First-principles data

## patronite VS4 (C2/c)
r²SCAN+rVV10 results
mean on site force constant (V): 291 N/m
mean on site force constant (S): 179 N/m

## Tl2SiSe3 (P-1)
r²SCAN+rVV10 results
mean on site force constant (Tl): 25 N/m
mean on site force constant (Si): 242 N/m
mean on site force constant (Se): 110 N/m

## BaZn$_2$As$_2$ (P$\bar{3}$m1)
DFT-r2SCAN results
mean on site force constant (Ba): 73 N/m
mean on site force constant (Zn): 66 N/m
mean on site force constant (As): 113 N/m

## Ca$_5$Ir$_3$O$_{12}$ (P$\bar{6}$2m)
DFT-r2SCAN results
mean on site force constant (Ca): 129 N/m
mean on site force constant (Ir): 589 N/m
mean on site force constant (O): 198 N/m

## ScCuGe (P-62m)
DFT-r2SCAN results
mean on site force constant (Sc): 129 N/m
mean on site force constant (Cu): 79 N/m
mean on site force constant (Ge): 153 N/m

## Tl$_2$VBr$_2$Cl$_4$ (C2/m)
r²SCAN+U+rVV10 results
mean on site force constant (Tl): 19 N/m
mean on site force constant (V): 194 N/m
mean on site force constant (Br): 65 N/m
mean on site force constant (Cl): 73 N/m

## Ge$_3$P$_4$ (P$\bar{4}$3m)
DFT-r2SCAN results
mean on site force constant (Ge): 198 N/m
mean on site force constant (P): 161 N/m

## LiAsF$_6$·H$_2$O (Imma)
DFT-r2SCAN results
mean on site force constant (Li): 46 N/m
mean on site force constant (H): 291 N/m
mean on site force constant (As): 850 N/m
mean on site force constant (O): 598 N/m
mean on site force constant (F): 190 N/m

## Ba$_2$CuIrO$_6$ (I4/m)
DFT-r2SCAN results
mean on site force constant (Ba): 107 N/m
mean on site force constant (Cu): 140 N/m
mean on site force constant (Ir): 638 N/m
mean on site force constant (O): 158 N/m

## NiMoO$_4$ (Cmcm)
r²SCAN+U results
mean on site force constant (Ni): 176 N/m
mean on site force constant (Mo): 940 N/m
mean on site force constant (O): 266 N/m

## Cr$_2$O$_5$ (Pmmn)
r²SCAN+U+rVV10 results
mean on site force constant (Cr): 705 N/m
mean on site force constant (O): 284 N/m

## hexagonal La(OH)3 (P63/m)
DFT-r2SCAN results
mean on site force constant (La): 211 N/m
mean on site force constant (O): 346 N/m
mean on site force constant (H): 281 N/m